Within r2SCAN+rVV10, Mo₃N₂ (R3̄m) is found to have a heat of formation of -0.48 eV per atom.
A neutral Ta vacancy in TaSn2S4Se2 (P-3m1) (36-atom cell) was studied in r2SCAN+D3(BJ), where its density of states within about 0.4 eV of the Fermi energy equals 0.285 states/eV per atom.
Within PBEsol+DMFT, a neutral nickel vacancy (VNi) (site 1 of 4) in NbPt₃Ni₈ (P3m1) (36-atom cell) is found to have a largest persistent d-electron local moment in the paramagnet of 0.423 μB and a largest equal-time local magnetic moment of any d shell of 1.746 μB.
SrMg₃La₂ (P4/mmm) was studied in v2-sregTM, where its density of states within about 0.2 eV of the Fermi energy equals 0.929 states/eV per atom.